At the r2SCAN+rVV10 level, the etch step (*Ge)2(*GeBr)GeBr + H2O(g) → (*Ge)2GeBr(OH) + *GeHBr (H2O breaking the Ge-Ge dimer bond) on Ge(100)-(2×1), with one Br on each dimer atom (1.28 nm² cell) shows a Ge-O distance at the transition state (a bond that the reaction forms) of 1.88 Å, a Ge-H distance at the transition state (a bond that the reaction forms) of 1.75 Å, a scissile O–H bond length in the transition structure of 1.24 Å, a scissile Ge–Ge bond length in the transition-state geometry of 3.68 Å and a lower-bound value of the transition structure's imaginary frequency of 713 cm-1.